DFT results

Formula & Symmetry & Theory & Result \\
\hline
AgGe2P3 & Cc & GGA-PBEsol & ΔE$_f$ 0.00 eV/atom \\
Pb$_2$SnS$_3$ & Immm & r²SCAN & calculated E$_g$^dir 0.190 eV \\